Simulation summary

With rev-vdW-DF2, we obtain for an antiparallel PtS2 homobilayer with the stacking sequence AbC AcB (stacking notation starts at the bottom, capitals mark anions) (remark: not checked against measurements) a computed electronic band gap of 1.03 eV.
Calculations on Hf0.5Zr0.5O2 in the antipolar Pbca structure with a cation-site Te doping level of 3.12% (unstressed, disorder represented by a single Zr16Hf15TeO64 quasirandom cell) with HSE06 on r2SCAN+rVV10 geometries (remark: not checked against measurements) yield a computed electronic band gap (counting any defect levels) of 4.35 eV.
Calculations on the perovskite polymorph of SrTiO3 ((001) film at +2% biaxial strain, space group Ima2) with r2SCAN+rVV10 (remark: not checked against measurements) yield a computed electronic band gap of 2.64 eV.
With HSE, we obtain for polar orthorhombic (Pca21) ZrO2 with La on 6.25% of the cation sites and W on 3.12% of the cation sites (unstressed, disorder represented by a single Zr29La2WO64 quasirandom cell) (remark: not checked against measurements) a computed electronic band gap (counting any defect levels) of 4.29 eV.
With HSE06 on r2SCAN+rVV10 geometries, we obtain for Sr-substituted polar orthorhombic ZrO2 with Sr on 3.12% of cation sites and 1.56% of the O sites vacant to compensate it (lattice-matched to the polar phase's (001) plane under +1% biaxial strain, own minimum-energy orientation, cation disorder from a single Zr31SrO63 SQS) (remark: not checked against measurements) a computed electronic band gap (counting any defect levels) of 5.08 eV.
Calculations on anatase TiO2 co-doped with 2 Sb on Ti and 2 N on O sites per 8 formula units (most stable configuration found, stress-free, Pm symmetry) with GGA-PBEsol (remark: not checked against measurements) yield a computed electronic band gap of 1.47 eV.
Calculations on orthorhombic Pca2₁ ZrO2 ((101) film, εxx = εyy = +1%) with HSE06 on r2SCAN+rVV10 geometries (remark: not checked against measurements) yield a computed electronic band gap of 5.52 eV.
Calculations on a 4-layer-thick WS2 sheet with an AbA-BcB-CaC-AbA stacking arrangement (stacking notation starts at the bottom, capitals mark anions) with rev-vdW-DF2 (remark: not checked against measurements) yield a computed electronic band gap of 1.11 eV.
With HSE06 on r2SCAN+rVV10 geometries, we obtain for polar orthorhombic (Pca21) ZrO2 with Si on 6.25% of the cation sites, with the dopants filling adjacent cation planes in turn, normal to the polar phase's c axis (stress-free, Zr30Si2O64 cell, lowest unconstrained path found for polarization reversal in 32 formula units) a computed electronic band gap (at the transition state) of 5.38 eV.
With DD-PBE0 on r2SCAN+rVV10 geometries, we obtain for rutile TiO2 with 4 Te for Ti in 8 formula units (one quasi-random cell, stress-free, space group P1) (remark: not checked against measurements; functionals give different forms of the rutile cell) a computed electronic band gap of 3.32 eV.
With HSE, we obtain for cobalt-doped tetragonal Hf0.5Zr0.5O2 (space group P42/nmc) with Co on 9.38% of its cation sites and compensating vacancies on 4.69% of its O sites (unstressed, disorder represented by a single Zr15Hf14Co3O61 quasirandom cell) (remark: not checked against measurements; the tetragonal cell is distorted, and is tetragonal only on average) a computed electronic band gap (counting any defect levels) of 4.52 eV.
With r²SCAN, we obtain for layered hexagonal Al0.75Sc0.25N doped with 2.08 cat% In, held flat (unstressed, disorder represented by a single Al35Sc12InN48 quasirandom cell) (remark: the same calculation in HSE06 missed its lab check) a computed electronic band gap (counting any defect levels) of 2.28 eV.
With HSE06 on r2SCAN+rVV10 geometries, we obtain for the antipolar Pbca phase of ZrO2 with 6.25% of the cations replaced by Gd, another 3.12% by Ti and 1.56% of the O atoms removed for charge compensation (unstressed, disorder represented by a single Zr29Gd2TiO63 quasirandom cell) (remark: not checked against measurements; 4f levels left out) a computed electronic band gap (counting any defect levels) of 4.87 eV.
With HSE06 on r2SCAN+rVV10 geometries, we obtain for boron-doped wurtzite AlN (16.7% of cation sites) (cell relaxed to zero stress, single Al40B8N48 SQS, lowest-energy polarization inversion path found with no imposed uniformity, 48 f.u.) a computed electronic band gap (at the transition state) of 5.36 eV.
Calculations on wurtzite AlN alloyed with Ca and Hf at 8.33% and 8.33% of the cation sites, respectively ((0001) thin film under -1% biaxial strain, one quasirandom Al40Ca4Hf4N48 supercell) with r²SCAN (remark: the same calculation in HSE06 missed its lab check) yield a computed electronic band gap (counting any defect levels) of 2.89 eV.
With HSE06 on r2SCAN+rVV10 geometries, we obtain for La-substituted polar orthorhombic Hf0.5Zr0.5O2 with La on 6.25% of cation sites and 1.56% of the O sites vacant to compensate it (film orientation (111), 0% biaxial strain, single quasi-random Hf15Zr15La2O63 supercell, lowest unconstrained path located for switching 32 formula units) a computed electronic band gap (at the transition state) of 5.23 eV.